| Crystal | Theory | Remark | Result | measured |
|---|---|---|---|---|
| monolayer MoSSe (S side down) on Tl(0001) | r²SCAN+rVV10 with HSE06 band edges | this method failed a lab check: a barrier's change between two contacts, against spectra | electron barrier 0.176 eV; hole barrier 1.77 eV | - |
| P63/mmc Zr(10-10) on top of P42/nmc ZrO2(001) | r²SCAN+rVV10 with HSE06 band edges | this method failed a lab check: a barrier's change between two metals on one substrate | electron barrier 0.961 eV; hole barrier 4.73 eV | Zr on ZrO2: Schottky barrier for electrons = 1.8 eV (passive or anodic film on its parent metal, in electrolyte, internal photoemission) |
| Pa-3 CuS2(100) on P4/nmm CaHCl(001) | r²SCAN+rVV10 with HSE06 band edges | this method failed a lab check: a barrier's change between two metals on one substrate | electron barrier 3.10 eV; hole barrier 1.82 eV | - |
| Pmmn Cu3Ge(100) on top of Pnma YFeO3(110) | r²SCAN+rVV10 with HSE06 band edges | this method failed a lab check: a barrier's change between two metals on one substrate | electron barrier 1.03 eV; hole barrier 2.60 eV | - |
| Cmcm YGe(111) on Fm-3m CaO(100) | r²SCAN+rVV10 with HSE06 band edges | this method failed a lab check: a barrier's change between two metals on one substrate | electron barrier 1.81 eV; hole barrier 3.50 eV | - |
| ZrSi2/Ge(111) contact | r²SCAN with HSE06 band edges | - | electron barrier 0.352 eV; hole barrier 0.301 eV | - |
| Fm-3m Ag(111) on top of R-3m CuGaO2(11-20), lattice match 3 | r²SCAN+rVV10 with HSE06 band edges | this method failed a lab check: a barrier's change between two metals on one substrate | electron barrier 1.25 eV; hole barrier 1.19 eV | - |
| Fm-3m Al(100) on top of R-3m NaRhO2(10-14) | r²SCAN+rVV10 with HSE06 band edges | this method failed a lab check: a barrier's change between two metals on one substrate | electron barrier 1.27 eV; hole barrier 1.98 eV | - |
| P63/mmc C(0001) on top of R-3m Ba3As2O8(0001) | r²SCAN+rVV10 with HSE06 band edges | this method failed a lab check: a barrier's change between two metals on one substrate | electron barrier 4.87 eV; hole barrier 1.40 eV | - |
| Fm-3m Cu(100) on I4/mmm Ba2ZrS4(001) | r²SCAN+rVV10 with HSE06 band edges | this method failed a lab check: a barrier's change between two metals on one substrate | electron barrier -0.863 eV; hole barrier 2.23 eV | - |
| P-6m2 NbN(10-12) on top of R-3m CuGaO2(01-12) | r²SCAN+rVV10 with HSE06 band edges | this method failed a lab check: a barrier's change between two metals on one substrate | electron barrier 0.322 eV; hole barrier 2.12 eV | - |
| Fm-3m Au(111) on top of R-3c NdAlO3(0001), lattice match 4 | r²SCAN+rVV10 with HSE06 band edges | this method failed a lab check: a barrier's change between two metals on one substrate; 4f levels left out | electron barrier 2.15 eV; hole barrier 3.53 eV | - |
| I4/mmm MoSi2(001) on top of R-3m BaSiF6(10-10) | r²SCAN+rVV10 with HSE06 band edges | this method failed a lab check: a barrier's change between two metals on one substrate | electron barrier 3.46 eV; hole barrier 6.86 eV | - |
| SrSi/Ge(111) contact | r²SCAN with HSE06 band edges | - | electron barrier 0.510 eV; hole barrier 0.143 eV | - |
| Ni(111) on ZrO2-ended BaZrO3(001) (cubic perovskite structure) | r²SCAN+rVV10 with HSE06 band edges | - | electron barrier 1.75 eV | - |
| P6/mmm FeSn(10-10) on top of I-42d MgGeP2(101) | r²SCAN+rVV10 with HSE06 band edges | this method failed a lab check: a barrier's change between two metals on one substrate | electron barrier 1.11 eV; hole barrier 0.971 eV | - |